First-principles data

Experiment gives Hf3N4 (cubic (c-Hf3N4), I-43d) a density of 13.06 g/cm³. cubic Hf3N4 in No. 220 was studied in DFT (PBEsol), where its density equals 9.190 g/cm³, its mean distance to the nearest neighbour equals 2.049 Å, its lattice constant a equals 7.533 Å and its mean distance from the Hf site to its 4 nearest neighbours equals 2.049 Å.

Within DFT (PBEsol), tetragonal Cs2AgSbBr6 in No. 123 (P4/mmm chemical order, 67% hetero-pairs) is found to have a density of 4.744 g/cm³ and a mean distance to the nearest neighbour of 2.995 Å.